tetragonal AlZn$_2$Rh$_4$Mg in P4/mmm, no. 123 / r2SCAN / field gradient Vzz (Al) 0.06 ×10²¹ V/m² / field gradient's asymmetry (Al) 0.00 / quadrupole coupling size (Al) 0.197 MHz / highest NQR line (Al) 0.059 MHz
EuRu2GeAs in I4mm / r2SCAN / reflectance (450 nm) 42 % / reflectance (550 nm) 43 % / reflectance (633 nm) 44 % / reflectance (650 nm) 43 %
triclinic Cd$_2$AgBaF$_8$ in P-1, no. 2 / r2SCAN / distance to the next valence band of its spin 0.75 eV
tetragonal AgTeSe$_2$ in I4mm, no. 107 / r2SCAN / permittivity at 633 nm (ε1) -0.84 / permittivity at 633 nm (ε2) 30
K3Sc2US6 in C2/m / r2SCAN shifted to the HSE06 gap / refractive index at 589 nm (at 25° from b) 1.78 / refractive index at 589 nm (at 26° from a) 2.01 / refractive index at 589 nm (nearly perpendicular to the ab plane) 2.19
tetragonal Fe$_2$CaSr$_4$O$_6$S$_2$ in P-4m2, no. 115 / r2SCAN / Neel temperature 409 K / mean field temperature 966 K / Curie Weiss temperature -1040 K / magnon bandwidth 102 meV / fastest magnon speed 42 km/s
Fe3TeO8 in P2 / r2SCAN+U / volume 10 Å³ per atom
orthorhombic AlGa$_2$Rh in Cmcm, no. 63 / r2SCAN / elastic constant (C11) 106 GPa / elastic constant (C12) 110 GPa / elastic constant (C13) 98.7 GPa / elastic constant (C22) 287 GPa / elastic constant (C23) 92.1 GPa / elastic constant (C33) 198 GPa
Ag2SnSiTe4 in Fmm2 / r2SCAN+rVV10 shifted to the HSE06 gap / refractive index at 589 nm (along a) 3.36 / refractive index at 589 nm (along b) 2.44 / refractive index at 589 nm (along c) 3.60
tetragonal GaBe$_2$CuTe$_4$ in I-42m, no. 121 / r2SCAN+rVV10 / electron mass (in the ab plane) 0.41 m_e / electron mass (along c) 0.30 m_e
triclinic Nb$_{14}$Ba$_{13}$O$_{42}$ in P-1, no. 2 / r2SCAN (remark: metallic, and in good metals electrons carry most of the heat) / bulk over shear modulus 1.82 / longitudinal sound speed 7.04 km/s / transverse sound speed 3.96 km/s / mean sound speed 4.41 km/s / Debye temperature 546 K / minimum lattice thermal conductivity 1.4 W/(m K)
rhombohedral U$_3$LaRb$_4$Te$_8$ in R-3m, no. 166 / r2SCAN+rVV10 / effective density of valence states at 300 K 2.4e+19 per cm³ / distance to the next valence band of its spin 0.12 eV / distance to the valence top of the other spin 1.61 eV
hexagonal Ce$_2$KSe$_3$ in P6$_3$/mmc, no. 194 / r2SCAN+rVV10 / largest spin moment within a sphere 1.06 μB
monoclinic SnNi$_2$La$_2$ in C2/c, no. 15 / r2SCAN / mean Bader charge (La) 1.27 e / mean Bader charge (Ni) -0.81 e / mean Bader charge (Sn) -0.92 e
monoclinic magnesium ultraphosphate in P2$_1$/c, no. 14 / r2SCAN / electrons per atom (filled shells, P 3p) 1.1 / band centre from the valence band top (filled shells, P 3p) -5.94 eV / electrons per atom (filled shells, O 2p) 5.0 / band centre from the valence band top (filled shells, O 2p) -3.09 eV
cubic neodymium bismuthide in Fm-3m, no. 225 / r2SCAN+rVV10 / mean Bader charge (Nd) 1.55 e / mean Bader charge (Bi) -1.55 e
rhombohedral barium hexafluoroiridate(IV) in R-3m, no. 166 / r2SCAN / electron mass (along c) 26 m_e
rhombohedral HgRb$_4$F$_6$ in R-3c, no. 167 / r2SCAN / electrons per atom (filled shells, Rb 4p) 6.0 / band centre from the valence band top (filled shells, Rb 4p) -8.09 eV / electrons per atom (filled shells, Hg 5d) 9.9 / band centre from the valence band top (filled shells, Hg 5d) -3.86 eV / electrons per atom (filled shells, F 2p) 5.8 / band centre from the valence band top (filled shells, F 2p) -1.51 eV
monoclinic Pd$_7$La$_3$Ge$_4$ in C2/m, no. 12 / r2SCAN / states at the Fermi level per eV per atom of its element (La 5d) 0.58 / states at the Fermi level per eV per atom of its element (La 4f) 0.069 / states at the Fermi level per eV per atom of its element (Pd 4d) 0.26 / states at the Fermi level per eV per atom of its element (Ge 4s) 0.034 / states at the Fermi level per eV per atom of its element (Ge 4p) 0.57
monoclinic AcSiS$_3$ in P2$_1$/c, no. 14 / r2SCAN+rVV10 / electron density of states mass 5.4 m_e / effective density of conduction states at 300 K 3.2e+20 per cm³ / distance to the next conduction band 0.00 eV / hole mass 1.6 m_e / hole density of states mass 1.5 m_e / effective density of valence states at 300 K 4.8e+19 per cm³
AgAuSnSe4 in Imma, 119Sn Mössbauer spectrum / r2SCAN+rVV10 / isomer shift against CaSnO3 or SnO2 (Sn) 1.62 mm/s / quadrupole splitting (Sn) 0.86 mm/s / field gradient Vzz (Sn) -10.3 ×10²¹ V/m² / field gradient's asymmetry (Sn) 0.23
ZrRhPdAu in Pmmm / r2SCAN / electrons per atom (filled shells, Au 5d) 9.5 / band centre from the Fermi level (filled shells, Au 5d) -5.87 eV
monoclinic GaRhMg$_4$ in C2/c, no. 15 / r2SCAN / interband ε2 (3 eV) 8.8 / interband ε2 (5 eV) 3.0
monoclinic ZrCrAgS$_4$ in P2$_1$/m, no. 11 / r2SCAN / nearest neighbours (Cr–S) 2.39 Å / nearest neighbours (Zr–S) 2.54 Å / nearest neighbours (Ag–S) 2.59 Å
tetragonal Mn$_3$Rb$_4$Cl$_{10}$ in I4/mmm, no. 139 / HSE06 / calculated band gap 5.4 eV
tetragonal RhK$_4$O$_5$ in I4, no. 79 / HSE06 / calculated band gap 2.1 eV
Y3Ni4Sn4 in Immm / r2SCAN / mean Bader basin volume (Y) 16.6 Å³ / mean Bader basin volume (Ni) 18.1 Å³ / mean Bader basin volume (Sn) 26.1 Å³
triclinic Pt$_3$MnGe in P-1, no. 2 / r2SCAN / sizes of spin moments (with spin-orbit coupling, Mn) 4.11 μB
orthorhombic InIr$_3$Mg$_2$ in Cmmm, no. 65 / r2SCAN / plasma frequency 6.74 eV / rms Fermi velocity 9.16 ×10⁵ m/s / resistivity times mean free path 10.1 ×10⁻¹⁶ Ω m² / lowest plasma frequency 6.62 eV / highest plasma frequency 6.93 eV / resistivity times mean free path along best axis 9.29 ×10⁻¹⁶ Ω m²
orthorhombic Al$_3$RhY$_2$LaSi$_2$ in Amm2, no. 38 / r2SCAN / interband ε2 (0.5 eV) 15 / interband ε2 (0.75 eV) 13 / interband ε2 (1 eV) 19 / interband ε2 (1.25 eV) 20 / interband ε2 (1.5 eV) 22 / interband ε2 (2 eV) 21
orthorhombic AlYLaGe in Amm2, no. 38 / r2SCAN / absorption of a small sphere in water (400 to 700 nm) 13 μm²/μm³ / absorption of a small sphere in water (700 to 1350 nm) 5.7 μm²/μm³
Rh2ZnSi in Fm-3m / r2SCAN / unscreened plasma energy of free electrons 5.23 eV / lowest plasmon 19.99 eV / sunlight absorbed by an opaque piece 48 % / daylight through a 10 nm film 30 % / mean interband ε2 from 800 to 2500 nm 17